Si vacancy near the interface of SiO2 on 4H-SiC(11-20), at a depth of 2.2 Å in the 4H-SiC from interface 2, site bound to 4 C by r2SCAN (remark: one site in one model; the defect moves or rebonds away from this site; includes a wider rearrangement of the stack; the same calculation in HSE06 missed its lab check) → ε(+2/+1) − E$_{VBM}$, 4H-SiC 0.82 eV, ε(+1/-1) − E$_{VBM}$, 4H-SiC 1.85 eV